When an O atom (neighbours Ga at 1.86 Å (which has 4 O), In at 2.10 Å (5 O), In at 2.27 Å (6 O); 2.73 Å from the defect) at an O vacancy (charge +2; the missing O was bonded to 1 In, 1 Ga and 2 Zn; nearest metals Zn at 2.0 Å, Zn at 2.3 Å, In at 2.6 Å, Ga at 2.9 Å and Ga at 3.2 Å) in In-Ga-Zn oxide (amorphous, 5:1:3 metal atomic ratio) is calculated with r2SCAN ΔSCF (remark: not checked against measurements; a learned potential made the glass; includes a lasting rearrangement of the glass; without the cell's charged background, about 0.2 eV higher per unit of positive charge), the ΔBE(O 1s) relative to the O mean in the defect-free film is -0.16 eV. We ran r²SCAN on Co at the Σ3 symmetric tilt boundary with (111) boundary plane and [1-10] tilt axis in fcc Rh (replacing Rh at the grain-boundary plane, solute density 1/0.75 nm⁻²) (remark: this method missed its lab check) and found that its energy change on moving the solute from a substitutional site in bulk Rh to the segregation site is -0.06 eV. We ran r2SCAN+rVV10 on the etch step *MoF3 + *F → MoF4(g) (the Mo is an adatom, and takes F from the terrace) on Mo(110) + 3.6 F nm⁻² (terrace) (surface area of 1.12 nm² per cell) (remark: not checked against measurements; the open-shell product is less sure) and found that its ΔE_rxn (to separated products) is 4.39 eV. When gaseous Ru(tBu-dad) (name: (1,4-di-tert-butyl-1,4-diazabutadiene)ruthenium) is calculated with B2GP-PLYP-D3(BJ)//ωB97X-D3(BJ) (remark: not checked against measurements; a ground state's spin is unsure), the vertical IP is 5.64 eV, the EA_v is 0.48 eV and the EA_adiab is 0.59 eV. When wurtzite AlN with Ca on 16.7% of the cation sites and Zr on 16.7% of the cation sites ((0001) film at 0% biaxial strain, one quasi-random Al32Ca8Zr8N48 cell) is calculated with r2SCAN+rVV10 (remark: this method missed its lab check), the k_t^2 is 11.0 %. We ran HSE06-D3(BJ)//r2SCAN+rVV10 on the etch step (*N)2(*NH)Ti(NH2) + HCl(g) → (*N)2(*NH)TiCl + NH3(g) (HCl replacing NH2; Ti in place of the reacting Si atom) on β-Si3N4(0001) with surface group densities of 6.0 nm⁻² for NH2 and 6.0 nm⁻² for NH (simulation cell of 1.50 nm²) (remark: the saddle covers only a later part of the step) and found that its calculated electronic gap of the thin slab model at the TS geometry, counting surface states is 3.60 eV. We ran RPBE on CH2 on an otherwise clean Cu(111) surface (adsorbed as the whole molecule, 1.14 per square nanometre) (remark: the same calculation in r2SCAN+rVV10 missed its lab check) and found that its adsorption energy, defined as E(adsorbate/surface) − E(surface) − E(free adsorbate) is -2.77 eV. We ran r²SCAN on the N–Nb complex (N_i–Nb_Hf) in monoclinic HfO2 (charge +2, C1 symmetry, atom: the defect's N, with 2 O, 1 Nb and 1 Hf as neighbours) and found that its on-site IFC along the stiffest principal axis (rest of the lattice fixed) is 27.2 eV/Å², its on-site force constant along the intermediate principal axis (all other atoms fixed) is 18.0 eV/Å² and its lowest eigenvalue of the single-atom Hessian (all other atoms frozen) is 14.2 eV/Å².